First-principles data

silicon (Si), substitutional nitrogen (NSi), charge 0, spin 1/2, about C3v symmetry, nucleus: Si with 4 Si at 2.35 to 2.36 Å, 5.83 Å from the atom with the most spin, mean of 3 alike by r2SCAN on HSE06 geometries (remark: the isotropic part lacks core polarization) -> Fermi-contact hyperfine coupling a for silicon-29 -18.7 MHz, ²⁹Si anisotropic HFCC A_aniso (A∥ = A_iso + 2A_aniso) -2.00 MHz